HSE12 run on Mg2PbSiSb4 [I-4], -1.6% biaxial strain in the (001) plane finished: calculated VBM–CBM gap = 0.79 eV
HISS run on rhombohedral W₂GaC [R3m, No. 160] finished: calculated VBM–CBM gap = 0.00 eV